Computed values

intermetallic ScIr2Cd (No. 225), lattice parameters set to ScIr2In values by r2SCAN meta-GGA -> mean nearest-neighbor separation 2.783 Å, average distance from the Cd site to its 8 nearest neighbors 2.783 Å
TiHgS2 (titanium mercury sulfide) (No. 166), lattice parameters set to ZrHgS2 values by r2SCAN meta-GGA -> mean nearest-neighbor separation 2.782 Å, average distance from the Ti site to its 6 nearest neighbors 2.489 Å